Calculated properties

PBEsol predicts that ZrTiN2 in P4/mmm has a N(E) within ~0.2 eV of EF of 0.408 states/eV per atom. r²SCAN gives alpha-ZrSi in Pnma a N(E) within ~0.2 eV of EF of 0.237 states/eV per atom. PBEsol gives BaFe2P2 in I4/mmm, tetragonal a N(E) within ~0.2 eV of EF of 0.512 states/eV per atom. PBE predicts that the (010) facet of ordered Zr1.5Ti0.5N in Amm2, orthorhombic (11.5 Å film) has a N(E) within ~0.2 eV of EF of 0.843 states/eV per atom. revPBE predicts that the (110) surface of AgPb in Pm-3m (12.9 Å film) has a N(E) within ~0.2 eV of EF of 0.370 states/eV per atom. PBEsol predicts that the (100) facet of Pd2InAs in Pmn2_1, orthorhombic (7.1 Å film) has a N(E) within ~0.2 eV of EF of 0.442 states/eV per atom. r2SCAN+rVV10 gives the (100) facet of D0a NbNi3 (8.4 Å film) a N(E) within ~0.2 eV of EF of 0.716 states/eV per atom. PBEsol predicts that the (0001) facet of C40 niobium disilicide (4.4 Å film) has a N(E) within ~0.2 eV of EF of 0.552 states/eV per atom. PBE predicts that the (11-20) facet of Nb2MoCN2 in P-6m2, hexagonal (8.9 Å film) has a N(E) within ~0.2 eV of EF of 0.491 states/eV per atom. PBEsol predicts that cobalt tetraboride (CoB4) in Pnnm, orthorhombic has a N(E) within ~0.2 eV of EF of 0.434 states/eV per atom. PBEsol gives the (11-20) facet of GaBSb2 in R3m, rhombohedral (6.0 Å film) (remark: doubtful) a N(E) within ~0.2 eV of EF of 0.110 states/eV per atom. PBE predicts that the (11-20) surface of PtTe2 in P-3m1 (6.1 Å film) has a N(E) within ~0.2 eV of EF of 0.522 states/eV per atom. PBEsol predicts that a (010) surface slab of ordered CaSn0.5Ge0.5 (about 9 Å thick (on the ordered crystal's own axes)) has a N(E) within ~0.2 eV of EF of 0.663 states/eV per atom. PBEsol gives the (111) facet of fcc ruthenium metal (6.5 Å film) a N(E) within ~0.2 eV of EF of 0.946 states/eV per atom. LDA gives the (001) surface of PdNi in C2/m (13.0 Å film) a N(E) within ~0.2 eV of EF of 1.652 states/eV per atom, a near-EF spin polarization of -76.21 % and a maximum site-projected spin moment of 0.824 μB. PBE gives rock-salt titanium mononitride a N(E) within ~0.2 eV of EF of 0.409 states/eV per atom and a mean magnitude of the group velocity on the Fermi surface of 7.212 10⁵ m/s.